Q: What does rev-vdW-DF2 give for SiSe2 (C2221)?
A: The effective mass of electrons is 0.91 mₑ.

Task: estimate the TASK result for zinc metatitanate (#140) (remark: doubtful).
Answer: effective mass of electrons 0.84 mₑ

Q: What does PBEsol give for Sr2GeO4 (Fddd) (-0.8% uniaxial strain along [100])?
A: The effective mass of electrons is 0.39 mₑ.

Q: What does r2SCAN give for orthorhombic germanium monoselenide (ε_[010] = -1.5%, uniaxial)?
A: The effective mass of electrons is 0.25 mₑ.

Q: What does r2SCAN give for SrTaBiO6 (P312)?
A: The effective mass of electrons is 0.50 mₑ.

Q: What does r2SCAN give for GaAlB$_2$As$_4$ (#46)?
A: The effective mass of electrons is 0.19 mₑ.

Task: estimate the EV93 result for Pb3ZnSTe3 (R3m).
Answer: effective mass of electrons 0.54 mₑ

Q: What does HSE06+D3 give for lead(IV) fluoride (#15)?
A: The effective mass of electrons is 0.39 mₑ.

Task: estimate the PBEsol result for InAl$_5$As$_3$P$_3$ (#156).
Answer: effective mass of electrons 0.33 mₑ

Task: estimate the PBEsol result for YCuSTe (#166) (remark: doubtful).
Answer: effective mass of electrons 0.52 mₑ

Q: What does r2SCAN give for Hg$_3$Mg$_5$S$_7$Se (#156) (biaxially strained by -2% in the (0001) plane)?
A: The effective mass of electrons is 0.21 mₑ.

Q: What does GLLB-SC give for InGaSSe (#31) (biaxially strained by -2% in the (001) plane)?
A: The effective mass of electrons is 0.34 mₑ.

Task: estimate the mBEEF result for ScCuS$_2$ (#166).
Answer: effective mass of electrons 0.85 mₑ

Q: What does r2SCAN give for CaLaBiZrO$_6$ (#146) (remark: doubtful)?
A: The effective mass of electrons is 0.86 mₑ.

Task: estimate the rVV10 result for C4H6O2Se2 (P-1) (on the lattice of C4H6O2S2).
Answer: effective mass of electrons 3.21 mₑ

Q: What does SCAN give for CaCdOS (#186) (uniaxial ε_[0001] = +1.5%, ε$_⊥$ = 0)?
A: The effective mass of electrons is 0.28 mₑ.